Compound, Space group, Case, Theory, Remark, Result, measured
Ti2Cu3Ru, Cmmm, -, r2SCAN, -, lowest optical phonon at the zone centre (negative if imaginary) 138.8 cm⁻¹, -
tetragonal Nb₃Ag, P4/nmm, -, r2SCAN, -, density 8.989 g/cm³; mean distance to the nearest neighbour 2.817 Å; lattice constant a 3.339 Å; lattice constant c 12.81 Å; mean distance from the Ag site to its 14 nearest neighbours 3.035 Å, -
cubic CH₄, I4̄3m, -, LDA, without LO-TO splitting, top optical phonon 3045 cm⁻¹, -
hexagonal HfN, P6₃/mmc, P63/mmc symmetry prior to optimization, SOGGA11, -, density of states within about 0.2 eV of the Fermi level 0.252 states/eV per atom; shear modulus (Hill average) 179.0 GPa; Young's modulus (Hill average) 441.9 GPa; elastic constant C11 553.2 GPa; elastic constant C12 152.2 GPa; elastic constant C13 120.5 GPa, "HfN (Fm-3m): shear modulus 141 GPa (isotropic average), Young's modulus 420 GPa (ceramic, 298 K, stoichiometric, porosity unknown)"
AuCuBi2O2S2, P-4m2, on the lattice of AgCuBi2O2S2, GW (G0W0 from r²SCAN), -, onset of strong absorption (10 per μm) 1.794 eV; reflectance at 589 nm 35.28 %; refractive index at 589 nm 3.748; extinction coefficient at 589 nm 0.787; refractive index at 193 nm 2.313; extinction coefficient at 193 nm 2.154, -
hexagonal Gd₃Pt₂AuIn₃, P6̄2m, -, SevenNet-l3i5 (machine-learned potential), -, volume 22.9 Å³ per atom, -
monoclinic C₇H₉N, C2/c, -, HSE06+D3, -, calculated band gap 4.88 eV, -
orthorhombic Cd₂ZnSSe₂, Cmc2₁, +1.2% strain applied along the [100] axis, r²SCAN50, -, calculated smallest direct gap 4.512 eV, -
CaLi4Sb2, R-3m, -, r2SCAN, -, energy of formation -0.90 eV per atom, -
monoclinic Co₂Pd₂Ni₃, Cm, [010]–[100] shear strain: +3%, HSE06, -, net moment 1.03 μB per atom, -
CoAuAgIn, I-4m2, at 3 GPa, PBEsol, -, volume 15.7 Å³ per atom, -
orthorhombic VRhCoNi, Pmmm, -, r2SCAN, doubtful, net moment 0.21 μB per atom, -